Simulation summary

We ran rev-vdW-DF2 on dissociation of adsorbed HCO into CH* and O* on Al-terminated θ-CuAl2(001) (remark: this method missed its lab check) and found that its energy barrier for the surface reaction from the adsorbed initial state is 0.63 eV. When SiH2N(CH3)2(ads) → N(CH3)2(ads) + SiH2(ads) on Si-terminated t-WSi2(112) is calculated with RPBE//rev-vdW-DF2, the energy barrier for the surface reaction from the adsorbed initial state is 0.39 eV.